{"formula": "Al8AsSb7", "sg": "No. 156", "case": "Sn at the Sb position (Sn(Sb)) (site 2 of 7), 1/21 substitution", "xc": "r2SCAN+D3(BJ)", "calculated widest gap near the Fermi level [eV]": 0.203, "calculated gap between filled and empty levels [eV]": 0.000}
{"formula": "Pt2Zn4AlSi", "case": "(11-20) film, ~10 Å thick, indexed on the ordered crystal's axes, outermost Pt replaced by Rh", "xc": "DFT-r2SCAN", "work function [eV]": 4.7}